Sn3GeO4 in P1
functional: DFT-LDA
remark: doubtful: it includes the strain energy of another functional's geometry
energy relative to the composition-weighted average of GeO and SnO in their Pca21 forms: -6.786 meV atom⁻¹

SnGe3O4 in P1
functional: DFT-LDA
remark: doubtful: it includes the strain energy of another functional's geometry
energy relative to the composition-weighted average of GeO and SnO in their Pca21 forms: -10.49 meV atom⁻¹